Simulation summary

formula, symmetry, case, method, remark, result
Sc2Ir3Ga, R-3m, -, SCAN+rVV10, -, average DOS within approximately ±0.2 eV of the Fermi level 0.641 states/eV per atom
Mn3Pt2, P4/mmm, uniaxial [100] strain of -1%, AM05, not the ground state; doubtful, average DOS within approximately ±0.2 eV of the Fermi level 0.857 states/eV per atom; spin polarization near E_F 11.71 %; largest local spin magnetic moment μ_spin 3.610 μB